Simulation summary

PBEsol run on Cr7Fe (space group R-3m), Cu substituting for Fe, 1 in 4 finished: lattice parameter along the a axis = 7.950 angstrom, c-axis length = 9.734 angstrom, average bond length at the dopant site (8 nearest neighbors) = 2.484 angstrom, relative variation of the volume per atom = 0.304 %
optPBE-vdW run on Sc5Bi4Te (space group I4/mmm) finished: calculated bandgap energy = 0.00 eV
BEEF-vdW run on cubic Ta₄GaTe₄Se₄ (space group F-43m, no. 216), lead incorporated on the gallium sublattice, 1 of 4 replaced finished: average DOS within approximately ±0.4 eV of the Fermi level = 0.613 states/eV per atom
PBEsol run on Ga3BP4 (space group Amm2), neutral P interstitial, 32-atom cell, from the pure elements finished: defect formation enthalpy ΔHf = 0.88 eV
optB88-vdW run on triclinic PtTeSe₄ (space group P-1, no. 2), two-dimensional crystal, number of layers: 3 finished: E_vac − E_VBM = 5.22 eV
PET-OMat-S (machine-learned potential) run on orthorhombic ordered Zr₀.₄Ti₀.₆N (space group Immm, no. 71) finished: ΔHf = -1.74 eV per atom
PET-OMat-S (machine-learned potential) run on tetragonal RuCoCu₂ (space group P4/mmm, no. 123) (remark: without LO-TO splitting) finished: top zone-centre optical mode = 251 cm^-1
HSE06 run on Pd2NiSb6 (space group P-31m), (10-10) surface, 5.7 Å film (remark: doubtful) finished: average DOS within approximately ±0.2 eV of the Fermi level = 0.362 states/eV per atom